Calculated properties

According to Boltzmann equation in r²SCAN, Be2MgTe3 (No. 9) has an off-diagonal share of the lattice thermal conductivity at room temperature from r2SCAN Boltzmann transport of 1.00 %, a κ_ph anisotropy ratio (max/min, 300 K, r2SCAN-BTE) of 1.08, a r2SCAN BTE phonon thermal conductivity κ_ph in the direction of poorest heat conduction at room temperature of 14.65 W/(m·K), a mode-averaged phonon linewidth normalized by frequency at room temperature with the r2SCAN meta-GGA of 0.6 % and a mean phonon thermal conductivity at room temperature calculated with the r2SCAN functional of 15.3 W/(m·K).
According to Boltzmann equation in r²SCAN, double perovskite CaSr2TeO6 has an off-diagonal share of the lattice thermal conductivity at room temperature from r2SCAN Boltzmann transport of 11.09 %, a lattice thermal conductivity anisotropy κ_max/κ_min at room temperature (r2SCAN) of 1.17, a lowest directional κ_L at room temperature (r2SCAN) of 2.50 W/(m·K), a mode-averaged phonon linewidth normalized by frequency at room temperature with the r2SCAN meta-GGA of 2.5 % and an average κ_L at room temperature (BTE, r2SCAN) of 2.69 W/(m·K).
According to Boltzmann equation in r²SCAN, Cu2SiS3 (No. 36) has an off-diagonal share of the lattice thermal conductivity at room temperature from r2SCAN Boltzmann transport of 1.90 %, a κ_ph anisotropy ratio (max/min, 300 K, r2SCAN-BTE) of 1.12, a r2SCAN BTE phonon thermal conductivity κ_ph in the direction of poorest heat conduction at room temperature of 5.76 W/(m·K), an average frequency-normalised phonon linewidth at room temperature (Boltzmann transport, r2SCAN) of 2.98 % and an average κ_L at room temperature (BTE, r2SCAN) of 6.01 W/(m·K). Experimentally, it has a thermal conductivity of 2.3 W/(m K) (high-temperature allotrope, polycrystal, 298 K).
At the Boltzmann equation in r²SCAN level, HgCuAgSiSe4 (No. 82) shows an off-diagonal share of the lattice thermal conductivity at room temperature from r2SCAN Boltzmann transport of 16.32 %, a κ_ph anisotropy ratio (max/min, 300 K, r2SCAN-BTE) of 1.20, a r2SCAN BTE phonon thermal conductivity κ_ph in the direction of poorest heat conduction at room temperature of 0.58 W/(m·K), an average frequency-normalised phonon linewidth at room temperature (Boltzmann transport, r2SCAN) of 5.30 % and an average κ_L at room temperature (BTE, r2SCAN) of 0.65 W/(m·K).
At the Boltzmann equation in r²SCAN level, GeMoO4 (No. 109) shows an off-diagonal share of the lattice thermal conductivity at room temperature from r2SCAN Boltzmann transport of 2.38 % and an average frequency-normalised phonon linewidth at room temperature (Boltzmann transport, r2SCAN) of 1.15 %.
At the Boltzmann equation in r²SCAN level, ZnInPS (R3m) shows an off-diagonal share of the lattice thermal conductivity at room temperature from r2SCAN Boltzmann transport of 0.54 %, a lattice thermal conductivity anisotropy κ_max/κ_min at room temperature (r2SCAN) of 1.22, a lowest directional κ_L at room temperature (r2SCAN) of 12.41 W/(m·K), a mode-averaged phonon linewidth normalized by frequency at room temperature with the r2SCAN meta-GGA of 2.0 % and an average κ_L at room temperature (BTE, r2SCAN) of 13.33 W/(m·K).
According to Boltzmann equation in r²SCAN, CuPt-ordered AlGaAs2 (No. 160) has an off-diagonal share of the lattice thermal conductivity at room temperature from r2SCAN Boltzmann transport of 0.15 %, a κ_ph anisotropy ratio (max/min, 300 K, r2SCAN-BTE) of 1.18, a r2SCAN BTE phonon thermal conductivity κ_ph in the direction of poorest heat conduction at room temperature of 39.22 W/(m·K), an average frequency-normalised phonon linewidth at room temperature (Boltzmann transport, r2SCAN) of 0.31 % and a mean phonon thermal conductivity at room temperature calculated with the r2SCAN functional of 43.9 W/(m·K). Experimentally, Al0.5Ga0.5As (alloy, F-43m) has a thermal conductivity of 11 W/(m K) (alloy).
At the Boltzmann equation in r²SCAN level, ScAlO3 perovskite (Pnma) shows an off-diagonal share of the lattice thermal conductivity at room temperature from r2SCAN Boltzmann transport of 5.52 %, a κ_ph anisotropy ratio (max/min, 300 K, r2SCAN-BTE) of 1.16, a r2SCAN BTE phonon thermal conductivity κ_ph in the direction of poorest heat conduction at room temperature of 10.87 W/(m·K), an average frequency-normalised phonon linewidth at room temperature (Boltzmann transport, r2SCAN) of 1.21 % and a mean phonon thermal conductivity at room temperature calculated with the r2SCAN functional of 11.74 W/(m·K).